Compound, Space group, Case, Functional, Remark, Mean outward shift of the defect site's first shell of neighbours [Å], Largest shift of a host atom [Å]
MgZn₅S₃Se₃, P3m1, "neutral missing Zn atom (site 4 of 5), 36 atoms per supercell", PBEsol, -, -0.149, 0.162
Sc₂ZnAl, Fm-3m, "neutral Zn-on-Al antisite defect, 32 atoms per supercell", PBEsol, -, -0.034, 0.034
tetragonal SiS₂, -, "neutral missing S atom, 30 atoms per supercell", PBE, -, -0.347, 0.579
GaAlAs₂, P1, "neutral missing Ga atom (site 2 of 2), 36 atoms per supercell", PBE, -, -0.242, 0.273
chlorargyrite (AgCl), -, "neutral missing Cl atom, 32 atoms per supercell", r2SCAN, -, -0.707, 0.707
InGaTe₂, P4/mmm, "neutral Ga-on-Te antisite defect (next to 4 Ga and 2 In), 32 atoms per supercell", r2SCAN, -, -0.240, 0.499
In₂Al₂N₃P, Cm, "neutral missing P atom, 32 atoms per supercell", PBEsol, -, -0.149, 0.439
ZrSnS₂Te₂, P3m1, "neutral missing Zr atom, 24 atoms per supercell", PBE+D3(BJ), "doubtful: the cell, or its vacuum, may be too small for this result", -0.172, 0.452